When a C atom (bonded to 3 Si at 1.77 to 1.79 Å; 2.2 Å from the defect's centre; 0.7 Å into the 4H-SiC from the interface) at a Si vacancy with added 2 H (charge -2; 2.2 Å into the 4H-SiC from the interface) in a stack of SiO$_2$/4H-SiC(11-20) is calculated with PBEsol ΔSCF on HSE06 geometries (remark: atoms' shifts narrowly missed their lab check; one small model of the interface), the C 1s CLS vs. the same atom with the defect absent is -2.52 eV, the initial-state contribution to the C 1s core-level shift relative to the same atom without the defect is -2.40 eV and the C 1s chemical shift due to final-state effects, relative to the same atom in the defect-free system is -0.12 eV.
When the Ga$_\text{Al}$–Y$_\text{Al}$ center in α-Al$_2$O$_3$ (R-3c) (charge -1, spin 1/2, about C1 symmetry, nucleus: O with 2 Al at 1.74 to 1.83 Å, 1 Ga at 2.04 Å and 1 Y at 2.20 Å, 2.04 Å from the atom with the most spin) is calculated with r2SCAN on HSE06 geometries (remark: this charge is never the stable one), the ¹⁷O nuclear quadrupole coupling e²Qq/h is 2.42 MHz and the Voronoi spin population of the atom is 0.131 electrons.
When the reaction dmap* → CH3CHCH2N(CH3)CH3* + O* on Ni/Si-terminated NiSi(010) (axes b < a < c) (dmap: 1-dimethylamino-2-propoxide) is calculated with harmonic transition-state theory on r2SCAN+rVV10//rev-vdW-DF2 (remark: the same calculation in rev-vdW-DF2 missed its lab check on barriers), the log10 k$_f$(200 °C) in s⁻¹ is -0.8, the log10 k$_f$(300 °C) in s⁻¹ is 1.7, the log10 k$_f$(400 °C) in s⁻¹ is 3.5 and the log10 of the reverse rate constant in s⁻¹ at 300 °C, per site at unit coverages is -10.1.
When an O vacancy holding one H in amorphous In-Y oxide (In:Y = 5:1) is calculated with HSE (remark: a learned potential made the glass; not checked against measurements; in r2SCAN it would probably ionise first at some sites), the σ(E$_m$,min) over sites, metal-bound H → OH, q = +1 is 0.39 eV and the standard deviation among sites of the lowest barrier to a single H jump between cations, q = +1 is 0.74 eV.
When a Pb$_\text{Zn}$ center in ZnSe (charge 0, atom: Zn with 4 Se at 2.43 to 2.46 Å, 4.1 Å from the defect) is calculated with r²SCAN, the ground-state q$_{Bader}$(Zn) is 0.80 e and the shift in the QTAIM atomic charge of Zn from its value in the defect-free crystal is 0.00 e.
When the band of the antisymmetric N-C stretch of CH3 bonded to N (mixed with the rock of CH3 bonded to N; the lower in wavenumber of 2 such; one mode per cell) at the reacting site after the step SiMe3(NMe2) → SiMe3* + NMe2* on pristine Cu(111) (0.9 nm² cell) is calculated with GGA-PBEsol (remark: such values missed their lab check in r2SCAN+rVV10; the product may have lower forms), the harmonic vibrational wavenumber ν̃ is 1012 1/cm.
When gaseous Zr(NMe2)3(OSiH3) (name: tris(dimethylamido)(siloxo)zirconium) is calculated with r2SCAN-D4//ωB97X-D3(BJ) (remark: not checked against measurements; the ion is at best metastable), the EA_ad is -0.22 eV and the anion vertical electron detachment energy (VEDE) is 0.75 eV.
We ran r2SCAN+rVV10 on the reaction Zn-O + HCl → Zn-Cl + H-O of one molecule with one Zn-O bond in glassy Zn$_2$SiO$_4$ (at one 2.04 Å bond picked for a low transition state, with the attacked Zn bonded to 5 O, and the leaving O to 1 Si and 2 Zn at angles of 104° and 125° to the bond) (remark: a learned potential made the glass; other bonds change too; the molecule falls apart with no barrier; includes a settling of the glass itself) and found that its ΔE$_{ZPE}$ for the reaction (starting from the free gas and the empty glass) is 0.15 eV.
When an O atom (bonded to 3 In and 1 Zn; 2.78 Å from the defect) (the higher in coupling of 2 such) at an O vacancy (charge 0; the missing O was bonded to 3 In; nearest metals In at 1.5 Å, In at 1.9 Å, In at 2.7 Å, In at 2.8 Å and Zn at 2.9 Å) in amorphous In-Zn oxide (In:Zn = 5:1) is calculated with LAK on r2SCAN geometries (remark: such values missed their lab check; a learned potential made the glass), the ¹⁷O quadrupolar coupling constant C_Q is 2.74 MHz.
We ran LDA on r2SCAN+rVV10 geometries on a short-circuited Pt(111)/wurtzite AlN(0001)/Pt(111) capacitor (8 cation planes thick, fcc Pt strained to fit the film, single domain, with 1/3 F added for each outermost cation at its top interface, polarized away from the top interface) (remark: not checked against measurements; an interface reacted; an electrode reconstructed in the reference capacitor; includes any change in the interface's reconstruction) and found that its energy change from the stoichiometric interface (relative to F2 at 0 K, uncorrected) is -1.60 eV per F added.
We ran ωB97M-V/SMD//B3LYP-D4 on the second transition state in the aqueous cleavage of the Ge-Ge bond of GeH(OH)2-GeH3 (a cluster model of germanium) by acid hydrolysis with H3O⁺ (3 further explicit waters, etchant at 1 mol/L, direct path with no adduct; at this point: 2 H transfers) and found that its IAO partial charge of the central Ge is 1.53 e and its IAO atomic charge on the departing Ge atom is -0.30 e.
When the Hf$_\text{Al}$–Ti$_\text{Al}$ center in AlN (charge 0, spin 1, about C1 symmetry, nucleus: Al with 4 N at 1.82 to 1.90 Å, 3.23 Å from the atom with the most spin) is calculated with HSE (remark: the isotropic part lacks core polarization), the isotropic hyperfine parameter a for ²⁷Al is 21.1 MHz and the ²⁷Al anisotropic hyperfine constant b (A∥ = a + 2b) is 1.28 MHz.
When F on O's site in amorphous In-Ga-Zn oxide (In:Ga:Zn = 2:3:1) (mean over sites, Fermi level at the conduction band minimum, against ½F2 and ½O2) is calculated with HSE06 (relaxed in HSE06) (remark: a learned potential made the glass; not checked against measurements), the formation energy of the defect in the +1 charge state is -0.67 eV.
When an isolated Ru adatom on clean m-WO$_3$(001) (unreacted with the surface) is calculated with GGA-PBEsol (remark: the same calculation in r2SCAN+rVV10 missed its lab check), the single-atom adsorption strength relative to the gas-phase atom (higher = more strongly bound) is 4.39 eV.
When an O atom (bonded to 2 Ga and 1 Zn at 1.81 to 1.92 Å) in amorphous Ga-Zn mixed oxide with a molar Ga-to-Zn ratio of 2:1 (defect-free, quenched sample 5) is calculated with HSE06 on r2SCAN geometries (remark: such values missed their lab check; a learned potential made the glass), the ¹⁷O quadrupolar coupling constant C_Q is 5.52 MHz.
When the Si_Al-O_i pair in cubic AlRu (Pm-3m) (CsCl type structure, 108-site supercell, 3.36 Å apart, sharing no host neighbours, O beside 2 Al) is calculated with r²SCAN (remark: not checked against measurements), the binding energy E$_b$ (positive values indicate an attractive interaction) is -0.066 eV.